First-principles data

At the hybrid DFT (HSE06) level, the N dopant at the O site of amorphous In-Ga-O with cation ratio In:Ga = 1:1 (O site originally coordinated by three Ga (1.89, 1.92, 2.20 Å) and one In (2.16 Å)) (remark: a learned potential made the glass; not checked against measurements, and a related check on crystals missed; a single hole may be bound too weakly; one site in one model; includes a lasting rearrangement of the glass) shows a (+1/0) CTL below the CBM of 0.76 eV and a (+1/0) CTL above the VBM of 2.05 eV. According to hybrid DFT (HSE06), vacant O site near the boundary between non-crystalline SiO2 and non-crystalline InGaZnO4 (3.3 Å into the amorphous InGaZnO4 from interface 1, total charge +1, reaction: H in the O vacancy → the vacancy + H on a nearby anion) (remark: one path at one site in one model; the reactants have a lower arrangement; not checked against measurements) has a forward energy barrier of 1.25 eV and a ΔE = E_final − E_initial of -0.25 eV. According to PW6B95-D3(BJ)//ωB97X-D3(BJ), the gas-phase conversion of NbCl5 to Nb(SiCl3)Cl4 via silylation by SiHCl3 with release of HCl (remark: not checked against measurements) has an enthalpy of reaction at 298 K of 88.6 kJ/mol. According to RPBE//rev-vdW-DF2, scission of surface-bound SiH3SiH2 into surface-bound SiH3 and SiH2 on Ni(111) (remark: the path may rise further; a lower path, on which other bonds change too, may exist; only an estimate, as no saddle converged; further bonds break past the saddle) has an activation energy from the adsorbed reactant of 0.76 eV. According to DFT (r2SCAN), AlN [P63mc] (wurtzite structure, under a constant hydrostatic pressure of 4 GPa, in shear on (0001) along [1-100], other stresses relaxed, stress and strain counted from the hydrostatic state) has an enthalpy of deformation (1.4% strain in shear) of 0.8 meV per atom, an enthalpy of deformation (3.5% strain in shear) of 4.9 meV per atom, an enthalpy of deformation (7% strain in shear) of 19.3 meV per atom, an enthalpy of deformation (10.5% strain in shear) of 42.5 meV per atom, an enthalpy of deformation (14% strain in shear) of 73.6 meV per atom and an enthalpy of deformation (17.5% strain in shear) of 111.4 meV per atom. According to rev-vdW-DF2, the reaction MoO2Br2(g) + 10 SiH3Cl(g) → MoSi2(s) + SiBr2(g) + 5 SiCl2(g) + 2 SiO(g) + 15 H2(g) (remark: this method missed its lab check, putting depositions too far uphill) has a ΔEel for the reaction of 7.78 eV, a reaction free energy ΔG(T = 200 °C, pi = 1 bar for each gas) of 0.01 eV, a reaction free energy ΔG(T = 300 °C, pi = 1 bar for each gas) of -1.43 eV and a reaction free energy ΔG(T = 400 °C, pi = 1 bar for each gas) of -2.89 eV. According to B3LYP-D4/C-PCM, the second transition state in the aqueous cleavage of the Si-C bond of Si(OH)3-CH(SiH3)2 (a cluster model of SiC or SiCO) by HF2⁻ (3 further explicit waters, etchant at 1 mol/L, associative path; at this point: Si-C breaks and H transfer) has a distance between the central Si and the leaving C of 2.850 Å and an imaginary frequency magnitude of 189 cm^-1. According to transition-state theory on rev-vdW-DF2//r2SCAN+rVV10, the reaction Hf(MeCp)2Me(OMe) → C14H19HfO* + H* (by C-H scission; Hf(MeCp)2Me(OMe) = methoxo(methyl)bis(methylcyclopentadienyl)hafnium) at a full inhibitor layer of trimethoxy(propyl)silane (bound by Si(nPr)(OMe)3 → SiC5H13O2* + CH2O* + ½ H2; 2.0 per nm²) on pristine W(110) (in-plane cell area 1.48 nm², pressure of the gas 10 Pa) (remark: not checked against measurements; a product has no bond to the surface, and might desorb; assumes that the H is carried off; the reference layer relaxed to a lower form; with estimated vibrations) has a log10(net TOF / s⁻¹) at 150 °C, without competing reactions of -14.5, a log10(net TOF / s⁻¹) at 250 °C, without competing reactions of -12.5 and a log10(net TOF / s⁻¹) at 350 °C, without competing reactions of -11.2. According to r2SCAN on r2SCAN+rVV10 geometries, a Sn atom (bonded to 4 O) of gaseous tetramethoxotin (Sn(OMe)4) (isolated molecule) has a Bader charge on Sn in the ground state of 2.39 e and a q_Bader(Sn) with the core hole (hole charge included) of 2.66 e. According to transition-state theory on ωB97M-V//r2SCAN+rVV10, the reaction C5H9O2* + H* → tBuCOOH at a full inhibitor layer of pivalic acid (bound by tBuCOOH + OH* → C5H9O2* + H2O; 2.8 per nm²) on a-SiO2 with an OH site density of 4.1 sites/nm² (A = 1.45 nm² per cell) (remark: r2SCAN+rVV10 missed its lab check on layers' densities and losses; one patch of a glass that a learned potential made; the slab has a lower form; with estimated vibrations) has an Arrhenius activation energy for desorption of the gaseous product at 250 °C of 0.76 eV and a log10 of the desorption rate constant of the gaseous product in s⁻¹ at 250 °C of 9.6. According to r2SCAN + Boltzmann transport with a constant mean free path, RhIn3 [P42/mnm] (r2SCAN-relaxed structure) (remark: this method missed its lab check; the bands' parts of the mean Hall coefficient nearly cancel, so unequal scattering could change even its sign) has an apparent carrier conc. n_Hall at 295 K (from magnitude of avg. RH) of 1.85 ×10²² cm⁻³ and a Hall mobility at 295 K normalized to a 1 nm mean free path of 0.822 cm²/(V s). According to ωB97M-V with measured sublimation enthalpies and rev-vdW-DF2's formation energy of the solid, the reaction 3 Ir(Me-amd)(CO)2(g) + 10 SiH3Cl(g) → Ir3Si5(s) + 3 CH3CHNCH3(g) + 5 SiCl2(g) + 3 HCN(g) + 6 CO(g) + 33/2 H2(g) (Me-amd: N,N'-dimethylacetamidinate) (remark: this method missed its lab check) has a ΔH_298K for the reaction of 7.25 eV. At the TASK on r2SCAN geometries level, In2O3 (Ia-3) with Nb on 6.25% of the In sites (1.9×10²¹ cm⁻³) (periodic array of neutral dopants, site beside 6 O, at the undoped r2SCAN lattice, site symmetry 2, no spin-orbit coupling) (remark: the same calculation in HSE06 missed its lab check; another form is close in energy, and other methods may prefer it) shows a theoretical band-gap change ΔEg for jellium electron doping of the pure host to the same carrier concentration of -0.098 eV, an optical bandgap increase of the undoped host with as many excess electrons in a homogeneous neutralizing background of 1.543 eV, an electron optical mass in the jellium-doped pure host at equal carrier density of 0.458 m₀ and an unscreened ωp of the jellium-compensated pristine host at equal electron concentration of 2.40 eV. According to ωB97M-V/SMD//B3LYP-D4, the second transition state in the aqueous cleavage of the Si-F bond of Si(SiH3)3-F (a cluster model of silicon after a halogen's etch) by OH⁻ (1 further explicit water, etchant at 1 mol/L, associative path; at this point: Si-F breaks) has a Wiberg bond index of the Si–F bond to the leaving group of 0.19, an IAO charge on the central Si atom of 0.67 e and a q_IAO(leaving F) of -0.70 e. At the HSE06-D3//r2SCAN+rVV10 level, ZrCl4 adsorbed on Si(111), with one H on each top Si atom (coverage 0.87 per nm², intact) (remark: not checked against measurements) shows a binding energy to the surface (negative if bound) of -0.59 eV. According to rev-vdW-DF2, Rh(Me-amd)(CO)2 adsorbed on Al/Rh-terminated RhAl(110) (Me-amd: N,N'-dimethylacetamidinate) (remark: this method missed its lab check) has a ΔE_ads (negative for stable adsorption) of -3.02 eV and an E_form (ref. Rh(s), CH4(g), NH3(g), H2O(g), H2(g)) of 6.13 eV. According to r2SCAN on r2SCAN+rVV10 geometries, the reaction Si-CH3 + H2O → Si-OH + CH4 of one molecule with one Si-CH3 bond in porous OSG low-k dielectric (SiCOH) with Si:CH3 = 3:2 (represented by Si27C18O45H54) (at one 1.84 Å Si–C linkage selected for a low-energy saddle point, target Si bonded to 3 O and 1 C, leaving C to 3 H and 1 Si, with Si–C–X angles of 110°, 111° and 111°) (remark: barely checked against measurements; the glass is a bond-switching model; probably about 0.2 eV too low, to judge by coupled cluster on molecules; includes a lasting rearrangement of the glass) has an energy of the activated complex relative to the free gas and the bare glass of 1.70 eV. At the r2SCAN+rVV10 level, HBr/a-HfO2 (coverage 5.0 nm⁻², clean starting surface) (surface area of 1.20 nm² per cell) (remark: a rebuilt layer, which a real surface needn't reach; from a provisional projection; one patch of a glass that a learned potential made) shows a mean ICOHP of the intact Hf–O back bonds before modification, for surface Hf bonded to 1 Br of the added atoms of -4.93 eV and a bond-averaged ICOHP for intact back bonds from surface Hf with 1 added Br to neighboring O, after modification of -4.65 eV. At the harmonic transition-state theory on optB88-vdW//rev-vdW-DF2 level, dissociation of adsorbed SiCl2I into SiCl2* and I* on Si-terminated CoSi2(111) (remark: the same calculation in rev-vdW-DF2 missed its lab check on barriers) shows a 200 °C forward rate constant, log10(k/s⁻¹) of 11.4, a 300 °C forward rate constant, log10(k/s⁻¹) of 11.5, a 400 °C forward rate constant, log10(k/s⁻¹) of 11.7 and a lg(k_rev/s⁻¹) at 300 °C, site-normalised, unit coverages of 8.5. At the rev-vdW-DF2 level, CoF_ads on cobalt (0001) shows a shortest bond from adsorbate Co to surface Co of 2.28 Å and a Co-F bond length of the adsorbed species of 1.75 Å. At the RPBE//rev-vdW-DF2 level, H atom transfer from adsorbed CH2NH2 to the Si-terminated C54-TiSi2(111) surface, leaving CH2NH* (remark: not checked against measurements) shows an energy change of the surface reaction, each species adsorbed on its own of -0.04 eV. At the ωB97M(2)//PBE0-D3(BJ) level, the gas-phase reaction SeBr2 + NH3 → SeBr(NH2) + HBr (remark: not checked against measurements) shows a reaction enthalpy at 298 K of 26.8 kJ/mol. At the DFT (r2SCAN) level, an O atom (bonded to 2 Ga and 2 Zn; 2.49 Å from the defect) at an O vacancy holding one H (charge -1; as H on metal; the missing O was bonded to 1 In, 1 Ga and 1 Zn; nearest metals Ga at 1.7 Å, In at 2.1 Å, Zn at 2.5 Å, Ga at 2.9 Å and Ga at 3.1 Å) in a-InGaZnO (In:Ga:Zn = 1:2:1) (remark: not checked against measurements; a learned potential made the glass; it may ionize in a larger cell; metals trap two of the electrons, and in HSE06 such forms are almost never as stable as charge +1; without the cell's charged background, about 0.2 eV higher per unit of positive charge; with the core hole its sign may differ) shows an initial-state O 1s core-level binding energy shift relative to the O average in the defect-free film of -0.14 eV and a defect-induced initial-state shift in the O 1s binding energy of the same atom of 0.22 eV. At the ωB97X-D3(BJ) level, gaseous TiBr3⁺ (singlet, cation of: titanium tribromide) shows a titanium–bromine distance (centre to ligand) of 2.238 Å and a θ(Br–Ti–Br) of 112 degrees.